compound & symmetry & functional & remark & result \\
\hline
Pb2CGe & P-4m2 & PET-OMat-S (machine-learned potential) & - & VRH shear modulus G 18.21 GPa; modulus of elasticity (Hill average) 49.02 GPa; elastic stiffness constant C11 70.36 GPa; elastic stiffness constant C12 46.90 GPa; elastic stiffness constant C13 44.83 GPa; elastic stiffness constant C33 65.51 GPa \\
AuCu5Sn6 & C2/m & PET-OMat-S (machine-learned potential) & - & VRH shear modulus G 27.62 GPa; modulus of elasticity (Hill average) 72.85 GPa \\
cubic SrTaO3 & - & PET-OMAD-S (machine-learned potential) & - & VRH shear modulus G 73.83 GPa; modulus of elasticity (Hill average) 195.9 GPa; elastic stiffness constant C11 395.4 GPa; elastic stiffness constant C12 85.13 GPa; elastic stiffness constant C44 42.62 GPa; Poisson's ratio from the Hill-averaged bulk and shear moduli 0.327 \\
ordered Sn0.25Si0.25Ge0.5 & P-4m2 & MACE-MPA-0 (machine-learned potential) & - & VRH shear modulus G 23.16 GPa; modulus of elasticity (Hill average) 61.17 GPa; elastic stiffness constant C11 88.79 GPa; elastic stiffness constant C12 34.69 GPa; elastic stiffness constant C13 45.95 GPa; elastic stiffness constant C33 80.31 GPa \\
ordered Mg0.5Zn0.5O & Pmn2_1 & SevenNet-l3i5 (machine-learned potential) & - & VRH shear modulus G 41.97 GPa; modulus of elasticity (Hill average) 112.9 GPa \\
GdYBi2 & R-3m & PET-OMat-S (machine-learned potential) & - & VRH shear modulus G 25.56 GPa; modulus of elasticity (Hill average) 65.66 GPa; elastic stiffness constant C11 83.55 GPa; elastic stiffness constant C12 30.05 GPa; elastic stiffness constant C13 39.31 GPa; elastic stiffness constant C33 71.93 GPa \\
VTaTiC3 & P3m1 & PET-OMat-S (machine-learned potential) & - & VRH shear modulus G 185.4 GPa; modulus of elasticity (Hill average) 454.1 GPa; elastic stiffness constant C11 517.4 GPa; elastic stiffness constant C12 152.8 GPa; elastic stiffness constant C13 163.3 GPa; elastic stiffness constant C33 483.0 GPa \\
InScMn2O6 & P-3m1 & MACE-MPA-0 (machine-learned potential) & - & VRH shear modulus G 61.50 GPa; modulus of elasticity (Hill average) 163.8 GPa; elastic stiffness constant C11 228.4 GPa; elastic stiffness constant C12 153.1 GPa; elastic stiffness constant C13 109.9 GPa; elastic stiffness constant C33 253.5 GPa \\
Zn4HfSnO8 & P2/m & MACE-MPA-0 (machine-learned potential) & - & VRH shear modulus G 57.21 GPa; modulus of elasticity (Hill average) 152.6 GPa; Poisson's ratio from the Hill-averaged bulk and shear moduli 0.333; polycrystalline longitudinal elastic wave velocity vl 5.831 km/s; polycrystalline shear wave velocity 2.916 km/s; θD from elastic constants 424.1 K \\
PtIrSi & F-43m & MACE-MPA-0 (machine-learned potential) & - & VRH shear modulus G 85.75 GPa; modulus of elasticity (Hill average) 229.1 GPa; elastic stiffness constant C11 395.2 GPa; elastic stiffness constant C12 151.6 GPa; elastic stiffness constant C44 67.57 GPa; Poisson's ratio from the Hill-averaged bulk and shear moduli 0.336 \\
PdNi2 & P6_3/mmc & MEAM (force field) & - & VRH shear modulus G 54.14 GPa; modulus of elasticity (Hill average) 147.2 GPa; elastic stiffness constant C11 279.8 GPa; elastic stiffness constant C12 198.0 GPa; elastic stiffness constant C13 59.82 GPa; elastic stiffness constant C33 380.6 GPa \\
Ga2TeSe & P-6m2 & PET-OMat-S+D3(BJ) (machine-learned potential) & - & VRH shear modulus G 17.10 GPa; modulus of elasticity (Hill average) 43.13 GPa; elastic stiffness constant C11 78.59 GPa; elastic stiffness constant C12 22.14 GPa; elastic stiffness constant C13 11.48 GPa; elastic stiffness constant C33 40.80 GPa \\
TiSiC2 & P3m1 & GGA-PBE & - & VRH shear modulus G 79.84 GPa; modulus of elasticity (Hill average) 208.0 GPa; elastic stiffness constant C11 332.9 GPa; elastic stiffness constant C12 117.1 GPa; elastic stiffness constant C13 123.9 GPa \\
ordered Sn0.25Ge0.375Si0.375 & Pm & PET-OMat-S (machine-learned potential) & - & VRH shear modulus G 36.77 GPa; modulus of elasticity (Hill average) 90.99 GPa; Poisson's ratio from the Hill-averaged bulk and shear moduli 0.237; Vickers hardness HV from an empirical formula 5.553 GPa; polycrystalline longitudinal elastic wave velocity vl 4.918 km/s; polycrystalline shear wave velocity 2.886 km/s \\
ordered In0.25Ga0.5Al0.25Sb & Cm & DFT-LDA & doubtful & VRH shear modulus G 26.22 GPa; modulus of elasticity (Hill average) 67.40 GPa; Poisson's ratio from the Hill-averaged bulk and shear moduli 0.285; Vickers hardness HV from an empirical formula 3.959 GPa; polycrystalline longitudinal elastic wave velocity vl 4.035 km/s; polycrystalline shear wave velocity 2.211 km/s \\
Mg2AuCd & Fm-3m & SevenNet-0 (machine-learned potential) & - & VRH shear modulus G 7.55 GPa; modulus of elasticity (Hill average) 21.81 GPa; elastic stiffness constant C11 65.40 GPa; elastic stiffness constant C12 63.29 GPa; elastic stiffness constant C44 20.40 GPa; Poisson's ratio from the Hill-averaged bulk and shear moduli 0.443 \\